{"formula": "bare CoSi2(111), ending in a Si-Co-Si trilayer", "case": "surface Co atom (bonded to 7 Si, and to I of the adsorbate; 0.5 Å below the adsorbate-free surface's top heavy atom; one of 2 alike) beside intact adsorbed TiI4, coverage 0.91 per nm²", "xc": "r2SCAN+rVV10", "remark": "partly dissociated, with a bond stretched by over 18%; at best metastable, as a reacted form is lower", "shortest Co–Si bond length [Å]": 2.25, "maximum bond distance r_max(Co–Si) [Å]": 2.39, "r(Co_surf–I_ads) [Å]": 2.67}
{"formula": "α-cristobalite SiO2(101) surface with 4.9 single silanol groups per nm²", "case": "C atom (in C4H9O2Sb; bonded to 2 H, O and C) of the adsorbed product of the step O-Sb(OEt)2* + H → O-Sb(OEt)(OCHMe)* + H2 (earlier: Sb(OEt)3 binds at O-H and loses OEt as EtOH), coverage = 0.61/nm2", "xc": "r2SCAN on r2SCAN+rVV10 geometries", "remark": "the product may have lower forms", "ground-state Bader charge of C [e]": 0.50}
{"formula": "NiAl", "sg": "Pm-3m, No. 221", "case": "vacancy-mediated zirconium diffusion, starting from Zr_Ni + V_Ni, lowest-energy pair with Zr moved to the Al site", "xc": "r²SCAN", "remark": "not checked against measurements; an upper bound; activation energies built on it missed their lab check", "3D migration barrier [eV]": 2.72, "E_saddle,max (solute hops) − E_min (solute–vacancy pair) [eV]": 0.97}
{"formula": "amorphous Ga-Zn-O with Ga:Zn = 1:5", "case": "Zn atom (with a share of the trapped electrons; neighbours O at 2.03, 2.08 and 2.10 Å; nearest metal Zn at 2.44 Å; 1.54 Å from the defect) at an O vacancy (charge 0; the missing O was bonded to 4 Zn; nearest metals Zn at 1.5 Å, Zn at 1.7 Å, Zn at 2.4 Å, Zn at 2.9 Å and Zn at 3.0 Å)", "xc": "r²SCAN", "remark": "such values missed their lab check; a learned potential made the glass; includes a lasting rearrangement of the glass", "zinc-67 quadrupolar coupling C_Q [MHz]": -9.1, "electric-field-gradient (EFG) asymmetry η": 0.64}
{"formula": "HfO2(001) (monoclinic, hydroxylated, bridging OH at 7.6 nm⁻²)", "case": "N atom (in C11H24HfN3; bonded to 2 C and Hf, and to Hf of the surface) of reacted HfCp(NMe2)3 (turned into C11H24HfN3 (with H from the slab, on Hf and O)), coverage = 0.95/nm2", "xc": "HSE06 ΔSCF on r2SCAN+rVV10 geometries", "remark": "not checked against measurements; other products may be lower", "N 1s CLS referenced to N bonded to 2 C and Hf in free CpHf(NMe2)3, average of 3 like atoms [eV]": 0.59}
{"formula": "amorphous In-Ga-Zn oxide (In:Ga:Zn = 2:1:3)", "case": "O atom (bonded to 2 In and 2 Zn; 3.31 Å from the defect) at an O vacancy with one H 3.6 Å away (charge -1; as H on metal; the missing O was bonded to 1 In, 2 Ga and 1 Zn; the metals nearest to the vacant site are Ga at 1.3 Å, In at 1.7 Å, Zn at 2.7 Å, Ga at 3.1 Å and Zn at 3.3 Å)", "xc": "LAK on r2SCAN geometries", "remark": "such values missed their lab check; a learned potential made the glass; metals trap two of the electrons, and in HSE06 such forms are almost never as stable as charge +1; the sign means little, as η is near 1", "¹⁷O quadrupolar coupling constant C_Q [MHz]": -2.31}
{"formula": "AlN", "case": "iridium dopant on an aluminum site (Ir_{Al}), net magnetization 2 μB (q = 0), 3 μB (q = -1)", "xc": "DD-r2SCAN", "ε(0/1−) − E_v [eV]": 3.55, "E_c − ε(0/1−) [eV]": 3.10}
{"formula": "gaseous SiF3(NHtBu)", "case": "name: (tert-butylamino)trifluorosilane", "xc": "G0W0@ωB97X-D3(BJ)//ωB97X-D3(BJ)", "ionization energy of occupied level 7, counted from the highest, degenerate levels grouped [eV]": 14.4, "ionization energy of occupied level 8, counted from the highest, degenerate levels grouped [eV]": 15.1, "ionization energy of occupied level 9, counted from the highest, degenerate levels grouped [eV]": 15.3, "ionization energy of occupied level 10, counted from the highest, degenerate levels grouped [eV]": 15.6, "ionization energy of occupied level 11, counted from the highest, degenerate levels grouped [eV]": 15.6, "ionization energy of occupied level 12, counted from the highest, degenerate levels grouped [eV]": 16.2}
{"formula": "Hf0.5Zr0.5O2:Sc,H (Pbcn, Sc cation fraction 6.25%, H anion fraction 3.12%)", "case": "fully relaxed, single Hf15Zr15Sc2O62H2 SQS", "xc": "r2SCAN+rVV10", "remark": "not checked against measurements", "shortest lattice parameter of the pseudocubic cell [Å]": 4.958, "second-longest pseudocubic lattice parameter [Å]": 5.197, "longest pseudocubic lattice constant [Å]": 5.667}
{"formula": "bilayer of WSiGeN4 (N-Si-N-W-N-Ge-N from the bottom) in AbBcBbA BaAcAaB stacking", "case": "site letters run upward through the stack, cations lowercase and anions uppercase", "xc": "r2SCAN+rVV10", "vertical separation between the closest atomic planes of neighboring layers [Å]": 2.830, "interlayer C-mode frequency (rigid-layer approximation) [1/cm]": 20.6, "layer-breathing phonon frequency with the layers treated as rigid [1/cm]": 28.8}
{"formula": "O_P-doped InAlP2 (P-4m2) at 3.12% site fraction, 6.8×10²⁰ O/cm³", "case": "chemically ordered alloy, periodic neutral impurities, r2SCAN lattice of the undoped host, spin-orbit coupling neglected", "xc": "LAK on r2SCAN geometries", "remark": "not checked against measurements; other states lie between the host-like edges", "calculated bandgap shift upon doping, measured between the host-like band edges [eV]": 0.129}
{"formula": "WSSe homobilayer with atomic sequence S-W-Se-Se-W-S from the bottom, on the sliding pathway from AbA BcB to AbA CaC", "case": "in-plane lattice strained -4% along both axes, site letters run upward, cations lowercase and anions uppercase", "xc": "r2SCAN+rVV10", "remark": "not checked against measurements", "fixed lattice constant (a = (1 + ε)a_monolayer at the applied strain ε) [Å]": 3.107, "magnitude of the dipole-induced potential step across an isolated WSSe layer on this lattice [V]": 0.756, "change in the electrostatic potential discontinuity, top-side minus bottom-side vacuum [mV]": 43.3, "switchable vertical polarization in 2D (half the absolute difference in areal dipole density between the two states) [pC/m]": 0.192, "E_b [meV/Å²]": 22.70, "sliding activation barrier E_a [meV per unit cell]": 10.54}
{"formula": "gaseous FeMe2", "case": "name: dimethyliron", "xc": "G0W0@ωB97X-D3(BJ)//ωB97X-D3(BJ)", "remark": "not checked against measurements", "ionization energy of occupied level 1, counted from the highest, degenerate levels grouped [eV]": 9.1, "ionization energy of occupied level 2, counted from the highest, degenerate levels grouped [eV]": 9.3, "ionization energy of occupied level 3, counted from the highest, degenerate levels grouped [eV]": 10.4, "ionization energy of occupied level 4, counted from the highest, degenerate levels grouped [eV]": 11.1, "ionization energy of occupied level 5, counted from the highest, degenerate levels grouped [eV]": 12.1, "ionization energy of occupied level 6, counted from the highest, degenerate levels grouped [eV]": 12.5}
{"formula": "Ti diffusion along the Σ3(112)[1-10] symmetric tilt GB in fcc Rh", "xc": "GGA-PBEsol", "remark": "the same calculation in r2SCAN missed its lab check", "diffusion barrier of the Ti_RhV_Rh pair along [1-10] [eV]": 1.21, "diffusion barrier of the Ti_RhV_Rh pair along [11-1] [eV]": 1.23, "E_m^[1-10] (Ti interstitial/interstitialcy) [eV]": 0.60, "E_m^[11-1] (Ti interstitial/interstitialcy) [eV]": 1.05}
{"formula": "rhombohedral Bi2Te3", "sg": "R-3m, No. 166", "case": "iodine dopant on a tellurium site (I_{Te}), lattice site of multiplicity 3 and Wyckoff letter a, bonded to 6 Bi, bond lengths averaging 3.27 Å", "xc": "DD-RSH-CAM + a hydrogenic model with r2SCAN's band mass", "remark": "spin-orbit coupling matters here, and is left out; this method missed its lab check", "ε(1+/0) − E_v [eV]": 0.70, "E_c − ε(1+/0) [eV]": 0.00}
{"formula": "fluorinated anatase TiO2(101), with 5.2 terminal F and 5.2 bridging F per nm²", "case": "recoil ejection of O from the surface, T = 0 K, cell area A = 1.16 nm², E_recoil = 11.64 eV, outward and ⊥ surface, O bound to 3 substrate Ti atoms, height −1.99 Å relative to the topmost atom, single trajectory", "xc": "r2SCAN molecular dynamics", "instantaneous E_k of O in the surface-normal direction at 4.6 fs [eV]": 10.75, "instantaneous E_k of O in the surface-normal direction at 9.59 fs [eV]": 8.01, "instantaneous E_k of O in the surface-normal direction at 14.62 fs [eV]": 4.70, "instantaneous E_k of O in the surface-normal direction at 22.68 fs [eV]": 2.88, "instantaneous E_k of O in the surface-normal direction at 32.88 fs [eV]": 1.70, "instantaneous E_k of O in the surface-normal direction at 43.87 fs [eV]": 1.01}
{"formula": "Pd(001)/wz-AlN(0001)/Pd(001) heterostructure under short-circuit conditions", "case": "8 cation planes thick, fcc Pd strained to fit the film, abrupt single-domain model, at the interface that the polarization points away from", "xc": "r2SCAN+rVV10", "remark": "not checked against measurements", "areal density of contacts between nitrogen in the film and palladium in the electrode [per nm²]": 13.7, "shortest N(film)–Pd(electrode) distance [Å]": 2.05, "mean contact distance between the film's nitrogen and the electrode's palladium atoms [Å]": 2.17, "areal density of contacts between aluminum in the film and palladium in the electrode [per nm²]": 20.6, "shortest Al(film)–Pd(electrode) distance [Å]": 2.73, "mean contact distance between the film's aluminum and the electrode's palladium atoms [Å]": 2.93}
{"formula": "(111) face of bare platinum", "case": "ordered monolayer of the carboxylic acid C12H25NO2 (R-COOH → RCOO* + ½ H2, R = 11-aminoundecyl), coverage 5 molecules nm⁻², 1 per surface cell", "xc": "r2SCAN+rVV10 on rev-vdW-DF2 geometries", "remark": "this kind of calculation missed its lab check; such changes were mostly too negative", "work function difference (coated minus uncoated) [eV]": -2.31}
{"formula": "the aqueous cleavage of the Si-Ge bond of SiF3-Ge(GeH3)3 (a cluster model of SiGe) by HF", "case": "3 further explicit waters, etchant at 1 mol/L, associative path", "xc": "ωB97M-V/C-PCM//B3LYP-D4", "remark": "this method missed its lab check", "free energy of the pre-reaction complex with respect to the isolated reactants at 25 °C [kJ/mol]": 37.4, "Gibbs free energy of the first intermediate (adduct) relative to the separated reactants at 25 °C [kJ/mol]": 27.2, "relative free energy of TS2 at 25 °C (Si-Ge cleavage, separated reactants taken as zero) [kJ/mol]": 81.1, "Gibbs free energy change at 25 °C from the separated reactants to the second intermediate, with the bond broken and a new group bonded to the central atom [kJ/mol]": 66.0, "Gibbs free energy of TS3 (Si–O bond formation with H transfer) relative to the separated reactants at 25 °C [kJ/mol]": 71.3, "relative free energy of the product complex (PC) at 25 °C, with the sum of the isolated reactants set to zero [kJ/mol]": -48.7}
{"formula": "HI(ads) → H(ads) + I(ads) on Ir(111) at 13.6 nm⁻² F precoverage", "case": "surface cell area 1.03 nm²", "xc": "harmonic transition-state theory on RPBE//rev-vdW-DF2", "remark": "an adsorbed state may be short-lived", "log10 of the rate constant of the forward reaction in s⁻¹ at 200 °C": 9.6, "log10 of the rate constant of the forward reaction in s⁻¹ at 300 °C": 10.2, "log10 of the rate constant of the forward reaction in s⁻¹ at 400 °C": 10.5}
{"formula": "gaseous AlH3(SMe2)", "case": "name: (dimethyl sulfide)trihydridoaluminium", "xc": "G0W0@ωB97X-D3(BJ)//ωB97X-D3(BJ)", "remark": "not checked against measurements", "ionization energy of occupied level 8, counted from the highest, degenerate levels grouped [eV]": 16.3, "ionization energy of occupied level 9, counted from the highest, degenerate levels grouped [eV]": 16.5, "ionization energy of occupied level 10, counted from the highest, degenerate levels grouped [eV]": 20.8, "ionization energy of occupied level 11, counted from the highest, degenerate levels grouped [eV]": 23.8, "ionization energy of occupied level 12, counted from the highest, degenerate levels grouped [eV]": 26.1}
{"formula": "amorphous In-Ga oxide (In:Ga = 2:1)", "case": "O atom (bonded to 2 In and 1 Ga at 1.84 to 2.18 Å), defect-free, quenched sample 6", "xc": "r2SCAN with semicore states", "remark": "such values missed their lab check; a learned potential made the glass; the sign means little, as η is near 1", "¹⁷O quadrupolar coupling constant C_Q [MHz]": -3.92}
{"formula": "hexagonal La2O3", "case": "vacancy-fluorine pair (V_{O}–F_{O}), charge -2, spin 3/2, on the O site with 6 La at a mean 2.73 Å and the O site with 4 La at a mean 2.39 Å, about Cs symmetry, nucleus: O with 4 La at 2.30 to 2.43 Å, 2.43 Å from the atom with the most spin, mean of 2 alike", "xc": "r2SCAN on HSE06 geometries", "remark": "the ground state is unsure", "e²qQ/h for ¹⁷O [MHz]": -1.15, "Voronoi spin population of the atom [electrons]": 0.117}
{"formula": "V_O + N near the Al2O3/Si(001) interface", "case": "0.2 Å deep in a-Al2O3 from interface 1 (top (001) surface of Si)", "xc": "r²SCAN", "remark": "one site in one model; not checked against measurements", "energy gained on binding a free nitrogen atom when the Fermi level lies at the valence band maximum of silicon [eV]": 6.17, "BE relative to gas-phase atomic N (E_F = (E_C + E_V)/2 of Si, positive = favorable binding) [eV]": 6.55, "binding energy E_b with respect to a free N atom (E_F at the Si CBM, E_b > 0 if bound) [eV]": 6.93}